## NbSe2 (P6_3/mmc), two-dimensional structure, 4L
LDA results
energy of cleavage: 0.37 J m⁻²

## WMoO4Br4 (Pm), two-dimensional structure, 1-layer slab
rev-vdW-DF2 results
energy of cleavage: 0.11 J m⁻²

## Sb3GaSe4Te2 (Cm), two-dimensional structure, 2L
r2SCAN+D3(BJ) results
energy of cleavage: 0.33 J m⁻²

## Mo2S3Se (C2/m), sheet, 1 layer
PBE+D3(BJ) results
energy of cleavage: 0.52 J m⁻²